formula; system; theory; remark; result
reaction Al(N(CH3)2)3* → Al(N(CH3)2)2* + N(CH3)2* on Al/Ni-terminated NiAl(110) precovered with 3.0 (EtCp) per nm²; in-plane cell area 1.64 nm²; harmonic transition-state theory on optB88-vdW//rev-vdW-DF2; "the same calculation in rev-vdW-DF2 missed its lab check on clean surfaces' barriers; it may split as it lands; the layer rearranges into a higher form than its reference, and a lower one may exist; may be too fast, as any rise to the separated fragments isn't counted"; "log10 k_fwd (s⁻¹) at 200 °C -15.1; log10 k_fwd (s⁻¹) at 300 °C -10.8; log10 k_fwd (s⁻¹) at 400 °C -7.9"
reaction Ru(acac)2(CO)2* + H* → Ru(acac)(CO)2* + Hacac* on Al/Ru-terminated RuAl(110); Hacac: acetylacetone (enol), acac: acetylacetonate; harmonic transition-state theory on r²SCAN+rVV10//rev-vdW-DF2; "the same calculation in rev-vdW-DF2 missed its lab check on barriers; the energy of spin polarization is rev-vdW-DF2's; the saddle is only one stage's, and another may be higher; DFT didn't follow the whole path; the slab's lower magnetic state isn't used"; "log10 k_fwd (s⁻¹ per site, unit coverages) at 200 °C -13.9; log10 k_fwd (s⁻¹ per site, unit coverages) at 300 °C -8.9; log10 k_fwd (s⁻¹ per site, unit coverages) at 400 °C -5.4; log10 kb (s⁻¹ per site, unit coverages) at 300 °C -12.1"
surface step Rh(CH2CHCH2)(CO)2(ads) → Rh(CH2CHCH2)(CO)(ads) + CO(ads) on Al/Rh-terminated RhAl(110) with a preadsorbed CH3 coverage of 5.9 nm⁻²; in-plane cell area 1.01 nm²; harmonic transition-state theory on optB88-vdW//rev-vdW-DF2; "the same calculation in rev-vdW-DF2 missed its lab check on clean surfaces' barriers; the saddle has no imaginary mode on a rigid slab; may be too fast, as any rise to the separated fragments isn't counted"; "log10 k_fwd (s⁻¹) at 200 °C 9.0; log10 k_fwd (s⁻¹) at 300 °C 9.6; log10 k_fwd (s⁻¹) at 400 °C 10.1; log10 γ (reaction probability per gas-phase collision with the surface, no blocking by the layer, 300 °C) 0.0"
the reaction Al(C2H5)2(acac)* → Al(C2H5)2* + acac* on Al/Cu-terminated η2-CuAl(001) (axes b < c < a); acac: acetylacetonate; harmonic transition-state theory on optB88-vdW//rev-vdW-DF2; "the same calculation in rev-vdW-DF2 missed its lab check on barriers; no saddle, and the path may rise further"; "log10 k_fwd (s⁻¹) at 200 °C -1.3; log10 k_fwd (s⁻¹) at 300 °C 1.4; log10 k_fwd (s⁻¹) at 400 °C 3.3; log10 kb (s⁻¹ per site, unit coverages) at 300 °C 7.3; log₁₀ of the surface reaction probability per collision from the gas phase at 300 °C 0.0"